- isolated C⁰–Mo⁰ atom pair, lowest electronic state found, head-on collision, by centre-of-mass energy: scalar-relativistic Hartree-Fock (remark: not checked against measurements) distance of closest approach (at 1 eV) 1.472 Å, distance of closest approach (at 3 eV) 1.363 Å, distance of closest approach (at 10 eV) 1.203 Å, distance of closest approach (at 30 eV) 1.027 Å, distance of closest approach (at 100 eV) 0.813 Å, distance of closest approach (at 300 eV) 0.609 Å
- gas-phase dissociative electron attachment e⁻ + EtOH → CH2CH2OH⁻ + H, parent molecule: ethanol: CCSD(T)//ωB97X-D3(BJ) (remark: not checked against measurements) thermochemical threshold energy at 0 K 3.67 eV
- Si2 Ti1 [Fddd], Ti-on-Si antisite defect, with a the shortest axis and c the longest: PBEsol + dilute-defect thermodynamics with r2SCAN vibrations (remark: not checked against measurements) log10 of the equilibrium concentration per lattice site at 400 °C (stoichiometric crystal) -17.3, log10 of the equilibrium concentration per lattice site at 400 °C (0.2 at.% excess Si) -32.8, log10 of the equilibrium concentration per lattice site at 400 °C (0.2 at.% excess Ti) -2.7
- Cu [Fm-3m], Co on Cu's site next to a vacancy of Cu, in the lowest form on its migration path: r2SCAN meta-GGA local moment on the solute 1.8 μB, change in the total moment from the defect 1.9 μB
- step in which adsorbed AlH(CH3)2F and adsorbed TiF3 react to give adsorbed Al(CH3)2F and adsorbed TiHF3 on Al-terminated Al3Ti(110): optB88-vdW//rev-vdW-DF2 (remark: this method puts whole depositions too far uphill) reaction energy (each species adsorbed separately) -0.43 eV
- c-In2O3, vacancy on the In sublattice paired with In-site Si, charge -2, on the In site with 6 O at 2.18 Å and the In site with 6 O at 2.13 to 2.23 Å: r2SCAN meta-GGA Bader charge of O (one atom 3.2 Å from the defect's centre) -1.27 e, Bader charge of O (one atom 3.3 Å from the defect's centre) -1.50 e, Bader charge of O (one atom 3.7 Å from the defect's centre) -1.27 e, Bader charge of O (mean over 2 atoms 3.9 Å from the defect's centre) -1.25 e, Bader charge of In (one atom 4.2 Å from the defect's centre) 1.94 e, Bader charge of In (one atom 4.3 Å from the defect's centre) 1.92 e
- TS1 of Si(OH)2F-OSiH3 + H2O (Si–O scission, H2SO4-assisted, aqueous, SiO2 cluster model), 3 further explicit waters, etchant at 1 mol/L, its parts already together, associative path; at this point: Si-O forms: B3LYP-D4/C-PCM Si-O distance (bond to the leaving group) 1.616 Å, magnitude of the imaginary frequency 140 cm-1, Si-O distance (forming bond) 2.327 Å, angle between the forming bond and the bond to the leaving group 80 degrees
- isolated P⁰–Cr⁰ atom pair, lowest electronic state found, relative to the separate atoms: scalar-relativistic ωB97M-V (remark: not checked against measurements) interaction energy (1.1 Å apart) 39.72 eV, interaction energy (1.2 Å apart) 25.15 eV, interaction energy (1.3 Å apart) 15.66 eV, interaction energy (1.4 Å apart) 9.297 eV, interaction energy (1.5 Å apart) 5.033 eV, interaction energy (1.6 Å apart) 2.212 eV
- reaction Ir(cod)(Cp)* → Ir(cyclo[CCHCHCHCH])(cod)* + H* on Ir(211), cod: 1,5-cyclooctadiene: r2SCAN+rVV10//rev-vdW-DF2 (remark: the same calculation in rev-vdW-DF2 missed its lab check) activation barrier from the adsorbed reactant 0.74 eV, energy of the transition state relative to the gas-phase reactant -1.87 eV
- w-AlN, interstitial Ru, with the pure elements as reservoirs: rev-vdW-DF2 with HSE06 band edges (remark: a lower state may be missing; an unsure finite-size correction; not checked against measurements) formation energy with Fermi level in mid gap 7.98 eV, most stable charge with Fermi level in mid gap 2 e
- elementary step Al(N(CH3)2)I* → N(CH3)2* + AlI* on Al3Ta(110) (Al termination): harmonic transition-state theory on optB88-vdW//rev-vdW-DF2 (remark: the same calculation in rev-vdW-DF2 missed its lab check on barriers) log10 of the forward rate constant in s⁻¹ (200 °C) 1.5, log10 of the forward rate constant in s⁻¹ (300 °C) 3.5, log10 of the forward rate constant in s⁻¹ (400 °C) 5.0
- β-Si3N4, Si-site Au, in its lowest form at each charge: HSE06 hybrid DFT (remark: the spin is unsure; not checked against measurements) relaxation volume (charge -1, Fermi level at the valence band top) 10.6 Å³, relaxation volume (charge -1, Fermi level at the conduction band bottom) 8.4 Å³, slope of the formation energy with tensile biaxial strain in the (001) plane (charge -1, Fermi level at the valence band top) -252 meV/%, slope of the formation energy with tensile strain under uniaxial stress along [100] (charge -1, Fermi level at the valence band top, minimum over orientations) -163 meV/%, slope of the formation energy with tensile strain under uniaxial stress along [100] (charge -1, Fermi level at the valence band top, maximum over orientations) 6 meV/%
- one F atom replacing one O atom in amorphous Ga-Zn oxide (Ga:Zn atomic ratio 1:2), at an O site originally bonded to Ga at 1.85 Å, Zn at 1.97 Å, Zn at 2.02 Å, Zn at 2.12 Å, Fermi level at the conduction band minimum, against ½F2 and ½O2: HSE06 (relaxed in HSE06) (remark: a learned potential made the glass; not checked against measurements; one site in one model) formation energy (charge +1) -0.63 eV, formation energy (charge -1) -0.29 eV
- dissociation of adsorbed AlH2(N(CH3)3) into adsorbed AlH2 and adsorbed N(CH3)3 on Rh(111): optB88-vdW//rev-vdW-DF2 (remark: this method puts whole depositions too far uphill; a bond is so stretched that an adsorbate may be little more than its pieces) reaction energy (each species adsorbed separately) 0.32 eV
- gas-phase reaction Mg(acac)2(AsH3) → Mg(acac)2 + AsH3, acac: acetylacetonato: CCSD(T)//PBE0-D3(BJ) (remark: not checked against measurements; a ligand is only loosely held) bond dissociation enthalpy at 298 K 12.3 kJ/mol
- free-standing 2H-WS2 monolayer with Na at the W site: dielectric-dependent range-separated hybrid r2SCAN (remark: such values missed their lab check) transition level above valence band (-1/-2) 2.59 eV, transition level below conduction band (-1/-2) 0.34 eV, transition level relative to the vacuum level (-1/-2) -3.84 eV
- amorphous SiO2 with 4.1 OH per nm², Mo(CO)6 adsorbed on a full inhibitor layer of pivalic acid (bound by tBuCOOH + OH* → C5H9O2* + H2O; 2.8 per nm²), less one molecule per cell,, 1.45 nm² cell, gas at 10 Pa: transition-state theory on optB88-vdW//r2SCAN+rVV10 (remark: not checked against measurements; one patch of a glass that a learned potential made; the slab has a lower form; with estimated vibrations) log10 of the equilibrium fractional coverage by the intact molecule, ignoring reactions (250 °C) -4.5
- non-crystalline In–Ga–Zn oxide with [In]:[Ga]:[Zn] = 5:1:3, O atom (bonded to 3 In and 1 Zn; 3.60 Å from the defect) at an O vacancy (charge 0; the missing O was bonded to 3 In and 1 Zn; nearest metals Zn at 1.6 Å, In at 2.0 Å, In at 2.2 Å, In at 2.4 Å and In at 3.6 Å): r2SCAN meta-GGA (remark: such values missed their lab check; a learned potential made the glass; it may ionize in a larger cell) quadrupole coupling C_Q of ¹⁷O -2.66 MHz, field-gradient asymmetry η 0.46
- wurtzite GaN, interstitial O, charge -1, spin 1/2, about Cs symmetry, nucleus: Ga with 1 O at 1.80 Å and 3 N at 1.93 to 1.94 Å, 3.13 Å from the atom with the most spin: HSE06 hybrid DFT (remark: this charge is never the stable one) quadrupole coupling eQVzz/h of ⁶⁹Ga 39.2 MHz, field-gradient asymmetry η 0.46, net spin on the atom (in its Voronoi cell) -0.005 electrons, net s spin on the atom (in its PAW sphere) -0.002 electrons, net p spin on the atom (in its PAW sphere) -0.004 electrons, net d spin on the atom (in its PAW sphere) 0.001 electrons
- gas-phase reaction e + RuH4 → RuH3 + H⁺ + 2e: PBE0-D3(BJ)//ωB97X-D3(BJ) (remark: not checked against measurements) thermochemical threshold energy at 0 K 16.42 eV
- (30-31) twin plane in WC-type WC: r2SCAN meta-GGA (remark: not checked against measurements) work of separation to the crystal's plain, relaxed faces 4.58 J/m², work of cleaving the perfect crystal on the boundary's planes 7.97 J/m²
- gas-phase dissociative electron attachment e⁻ + Et2S2 → CH3CH2SS + C2H5⁻, parent molecule: diethyl disulfide: CCSD(T)//ωB97X-D3(BJ) (remark: not checked against measurements) thermochemical threshold energy at 0 K 2.71 eV
- AlCl3 on unpassivated amorphous Al2O3, coverage 0.90 per nm², intact: r2SCAN+rVV10 (remark: partly dissociated, with a bond stretched by over 18%; one small patch, and a learned potential made the glass; a bond of the surface opens) shortest bond from adsorbate Cl to surface Al 2.18 Å, shortest bond from adsorbate Al to surface O 1.82 Å, largest change in Al-Cl bond length on adsorption 0.540 Å
- isolated Al atom on Ru(0001) precovered with 1 ML of fcc-site H: rev-vdW-DF2 (remark: the same calculation in r2SCAN+rVV10 missed its lab check on metal adatoms) adsorption energy from the free atom (negative if bound) -2.782 eV
- Hf-O bond breaking by NH3(aq) in HfO2 modeled as a Hf(OH)3-OHf(OH)3 cluster, 3 further explicit waters, etchant at 1 mol/L, a path on which the metal first binds the new group: LC-ωPBE-D3(BJ)/SMD//B3LYP-D4 (remark: this method missed its lab check; the change with temperature is unreliable; the metal has fewer neighbors than in many solids, so may react far more easily than its film; the metal may hold too few waters; ωB97M-V's barriers on metals are below measured ones; forms with a further bridge, which can be much lower, were left out) log10 of the Eyring rate per bond in s⁻¹ (80 °C, 1 mol/L of etchant) 2.7
- rock salt-type AlN:Zn,Ti (8.33% Zn, 8.33% Ti, relative to all cations), stress-free, one quasi-random Al40Zn4Ti4N48 cell: HSE06 on r2SCAN+rVV10 geometries (remark: the same calculation in r2SCAN+rVV10 missed its lab check) energy relative to the wurtzite phase 268.0 meV per formula unit
- one Ta atom on free-standing monolayer 1H-MoSe2 with O in place of one Se of the upper face: HSE06+rVV10 on r2SCAN+rVV10 geometries (remark: not checked against measurements; the atom pulls one of the sheet's from its place; a trap on the path costs more to leave; leaving the opening costs more) barrier to pass through the sheet from where it lands (from above) 1.13 eV, barrier to pass through the sheet from where it lands (from below) 1.75 eV
- gaseous RuH2(CO)4⁺, doublet, rearranged, cation of: tetracarbonyldihydridoruthenium: ωB97X-D3(BJ) shortest Ru-H distance 1.891 Å, shortest Ru-C distance 1.996 Å
- HF2⁻-induced Si–C bond scission in SiF3–CH3 (low-k OSG cluster model) in aqueous solution, 4 further explicit waters, etchant at 1 mol/L, associative path: ωB97M-V/SMD//B3LYP-D4 (remark: this method missed its lab check; the change with temperature is unreliable) Gibbs energy barrier at 80 °C (largest rise from the reactants or any minimum reached first) 118.6 kJ/mol, log10 of the Eyring rate per bond in s⁻¹ (80 °C, 1 mol/L of etchant) -4.7
- amorphous InGaZnO4 (cooled at 270 K/ps), In atom (bonded to 6 O at 2.04 to 2.36 Å), defect-free, quenched sample 5: HSE06 on r2SCAN geometries (remark: such values missed their lab check, which had only other elements; a learned potential made the glass) quadrupole coupling C_Q of ¹¹⁵In -155 MHz
- the aqueous cleavage of the Si-N bond of SiF3-N(SiH3)2 (a cluster model of silicon nitride) by water (helped by H2PO4⁻), 3 further explicit waters, etchant at 1 mol/L, associative path: PBE0-D3(BJ)/SMD//B3LYP-D4 (remark: this method missed its lab check; in ωB97M-V/SMD it lies below a neighboring minimum, so is no barrier from that side) Gibbs energy of the fifth transition state relative to the separated reactants (Si-N breaks and H transfer, 25 °C) 8.4 kJ/mol
- gas-phase dissociative ionization e⁻ + Al(CH2Ph)Cl2 → AlCl2 + CH2Ph⁺ + 2 e⁻: r2SCAN-D4//ωB97X-D3(BJ) (remark: not checked against measurements) thermochemical threshold energy at 0 K 10.06 eV